Computed values

When the (110) surface of CdI (C2/m) is calculated with r2SCAN+D4, the surface energy per unit area is 0.2 J m-2.
We ran r2SCAN+rVV10 on the (111) face of WSe3Cl (P-1, triclinic) and found that its surface energy per unit area is 0.3 J m-2.
When the (331) face of AuLi2Ge (F-43m, cubic) is calculated with PBE, the surface energy per unit area is 0.7 J m-2.
When the (11-4) surface of Ca2NdMg4Ge4 (C2/m) is calculated with r2SCAN (remark: perhaps lowered by a distortion), the surface energy per unit area is 0.7 J m-2.